Calculated properties

formula	symmetry	system	theory	result
InAlSc<sub>3</sub>N<sub>5</sub>	Cm	-	GGA-PBEsol	formation energy -1.41 eV/atom
BaN<sub>2</sub> (010)	C2/c	8.7 Å slab	PET-MAD-S 1.6 (machine-learned potential)	surface energy 0.65 J/m2
Hf<sub>2</sub>Si<sub>2</sub>SeS	P4mm	Cl substituting for S (ClS), 1/4 substitution	GGA-PBE	calculated gap between filled and empty levels 0.000 eV
ordered Bi<sub>2</sub>S<sub>1.5</sub>Se<sub>1.5</sub>	C2/m	isolated sheet, number of layers: 1	PBE+D3	ionization energy 6.14 eV